First-principles data

We ran r2SCAN meta-GGA on O13P4Y2 in No. 20 and found that its rms vibrational amplitude of Y in the a direction at 298 K is 0.074 Å, its square root of the b-axis mean-square displacement of Y at 298 K is 0.079 Å, its rms vibrational amplitude of yttrium in the c direction at 298 K is 0.073 Å, its rms vibrational amplitude of P in the a direction at 298 K is 0.079 Å, its square root of the b-axis mean-square displacement of P at 298 K is 0.081 Å and its rms vibrational amplitude of phosphorus in the c direction at 298 K is 0.071 Å.
We ran r2SCAN + SOC on Hf2CrFe3 in R-3m and found that its μ_orb of Fe (spins ∥ c) is 0.045 Bohr magnetons and its orbital moment μL of Hf for spins parallel to the a axis is -0.012 Bohr magnetons.
When Bi2PtSr6 in No. 189 is calculated with r2SCAN+rVV10, the zz component of the Pt electric-field-gradient tensor in its principal axis system is 15.1 ×10²¹ V/m², the EFG asymmetry parameter η at the Pt site is 0.00, the zz component of the Bi electric-field-gradient tensor in its principal axis system is -1.98 ×10²¹ V/m², the Bi quadrupolar coupling magnitude is 20.3 MHz and the highest nuclear quadrupole resonance frequency of bismuth is 3.38 MHz.
We ran r2SCAN with HSE06 band edges on Nb-site Co in baddeleyite-type niobium oxynitride (chemical potentials set by the host's decomposition products) (remark: further charges may be stable) and found that its defect formation energy of the -4 charge state for EF at the valence band edge is 13.94 eV.